First-principles data

Task: estimate the HSE06-D3(BJ) on r2SCAN+rVV10 geometries result for a bilayer of α-In2Se3 (fourfold side up) on α-In2Se3 (fourfold side down) in AbBcA AcBbA stacking (under 8 GPa of vertical compressive stress, atomic planes lettered upward, capitals mark anions) (remark: not checked against measurements; a layer's own planes slip at some shifts, so it may keep its form only by symmetry; the stacking is a saddle in r2SCAN+rVV10 once the layers' own planes may shear; sensitive to the layer spacing, which this method didn't relax).
Answer: energy (enthalpy) relative to AbBcA BaCcB stacking 744.95 meV per unit cell